Computed values

Within r²SCAN+rVV10, BeCsCl3 in C2/m, no. 12 is found to have a b-axis hole effective mass of 3.7 m_0, an effective hole mass along a direction tilted 9° from the normal to the a–b plane of 5.3 m_0 and a hole effective mass at 9 degrees from the crystallographic a direction of 22 m_0.
Within r²SCAN, Pd2MgAs in Pnma, no. 62 is found to have an elastic shear modulus of 35.9 GPa, a Young's modulus (Y) of 97.6 GPa, a Poisson's ratio of 0.36, a volumetric mass density of 7.78 g/cm3, an inverse volume compressibility of 112 GPa and a universal anisotropy index (5G_V/GR + KV/KR − 6) of 0.81.
FeBPO6H2 in P3221, no. 154 was studied in r²SCAN+U, where its 3d-projected electron count per Fe site in the occupied bands equals 6.2, its occupied Fe 3d band centre relative to the VBM equals -3.34 eV, its 1s-projected electron count per H site in the occupied bands equals 0.3, its occupied H 1s band centre relative to the VBM equals -8.52 eV, its 2p-projected electron count per B site in the occupied bands equals 1.1 and its occupied B 2p band centre relative to the VBM equals -8.20 eV.
Within r²SCAN shifted to the HSE06 gap, Rb2K2RhO4 in C2/m is found to have a long-wavelength refractive index of 1.92, an ε_inf of 3.69, a n(589 nm) of 2.05, a long-wavelength Δn of 0.395, a Δn at 589 nm of 0.539 and a direct optical absorption onset E_onset at 1 μm⁻¹ of 2.60 eV.
Ti8In4CN3 in P-3m1 was studied in r²SCAN, where its mean Bader atomic volume of titanium equals 10.3 Å3, its mean Bader atomic volume of indium equals 25.0 Å3, its mean Bader atomic volume of carbon equals 13.4 Å3 and its mean Bader atomic volume of nitrogen equals 12.0 Å3.
Within r²SCAN+rVV10, Ba2AsTe5 in Cm, no. 8 is found to have a mean Bader atomic volume of barium of 29.1 Å3, a mean Bader atomic volume of arsenic of 25.3 Å3 and a mean Bader atomic volume of tellurium of 41.4 Å3.
Within r²SCAN+rVV10, Bi5Ba in Cmmm, no. 65 is found to have a wavelength of the dip in reflectivity of 690 nm and a reflectivity at the dip wavelength of 66 %.
BaZn2B2O6 in P-1, no. 2 was studied in HSE06, where its theoretical bandgap energy equals 5.00 eV.